formula; space group; case; functional; result
Mg2ZnO3; #164; Ni_i; the study of a defect (r2SCAN, against HSE06's band edges); "defect formation energy at mid-gap under the most favorable growth conditions 4.17 eV; ΔE_f of the interstitial (E_F at mid-gap, μ of the pure element) 4.17 eV"
Ba3SiS5; Pnma; K on Ba's site; the study of a defect (r2SCAN+rVV10, against HSE06's band edges, with one trapped carrier's self-interaction removed); defect formation energy at mid-gap under the most favorable growth conditions -0.68 eV